Calculated properties

[HSE06] orthorhombic FeLi2O3 (space group Fddd, No. 70): calculated least direct gap = 2.49 eV, density = 3.82 g/cm³
[HSE06] roquesite (copper indium disulfide): calculated least direct gap = 1.20 eV; vs experiment: band gap 1.54 eV (direct)
[HSE06] orthorhombic HfMg2O4 (space group Imma, No. 74): calculated least direct gap = 6.00 eV
[PBE] tetragonal TiLaLiO4 (space group P4/nmm, No. 129): calculated least direct gap = 2.44 eV
[HSEsol] rhombohedral Be7Se4S3 (space group R3, No. 146): calculated least direct gap = 4.14 eV, density = 3.62 g/cm³, energy above competing phases = 10 meV/atom
[HSE06] hexagonal Ba2O3 (space group P-6m2, No. 187): calculated least direct gap = 3.13 eV
[HSE06] rhombohedral Rb3Sb7 (space group R-3, No. 148): calculated least direct gap = 1.34 eV
[HSEsol] chalcopyrite zinc tin diphosphide (space group I-42d, No. 122): calculated least direct gap = 1.74 eV, calculated band gap with spin-orbit coupling = 1.70 eV, density = 4.61 g/cm³, energy above competing phases = -15 meV/atom; vs experiment: band gap 1.45 eV (chalcopyrite, 300 K, direct, undoped), density 4.53 g/cm³ (chalcopyrite, from lattice constants)